Calculated properties

| Formula | Space group | Theory | Formation energy [eV/atom] |
|---|---|---|---|
| Rb₂TlInTe₄ | No. 121 | r²SCAN+rVV10 | -0.78 |
| BaThO3 | Imma | DFT-HSE06 | -3.44 |
| NaMoF4 | P21/c | DFT-r2SCAN | -2.75 |
| BaMn₃O₆ | No. 12 | DFT-r2SCAN | -2.30 |
| Fe₃NiZnB₄ | No. 44 | DFT-r2SCAN | -0.20 |
| PtSnTe | Pca21 | DFT-PBE | -0.51 |
| UO₂(OH) | No. 33 | r²SCAN+rVV10 | -2.73 |
| (S₈)₃(AsI₃) | No. 160 | r²SCAN+D4 | -0.03 |
| CaEu₄O₅ | No. 87 | DFT-r2SCAN | -3.04 |
| LaSbSe | No. 62 | r²SCAN+rVV10 | -1.77 |
| NaY₂InSe₄ | No. 13 | r²SCAN+rVV10 | -1.73 |
| CuBS₂ | No. 122 | HSEsol | -0.51 |
| NdVGe₃ | No. 194 | DFT-r2SCAN | -0.57 |
| Zr₃PdPt₂Sn₃ | No. 44 | DFT-PBE | -0.94 |
| Ti₂Zn | No. 194 | DFT-PBEsol | -0.10 |
| Y₂Mn₆O₉ | No. 12 | r²SCAN+U | -2.49 |
| GdAl₃Ge | No. 156 | DFT-r2SCAN | -0.28 |
| SrCrF4 | I4/mcm | r²SCAN+U+rVV10 | -3.50 |
| Be5BCN3 | P-6m2 | DFT-HSE06 | -0.84 |
| BiIr₂SbS₂ | No. 4 | r²SCAN+rVV10 | -0.47 |
| Rb₃Cl₂ | No. 166 | optB86b-vdW | -1.69 |
| TlAgI₂ | No. 140 | DFT-PBE | -0.45 |
| Ba2CoTiO6 | P-3m1 | r²SCAN+U | -2.61 |
| LiPt₂In | No. 139 | DFT-r2SCAN | -0.69 |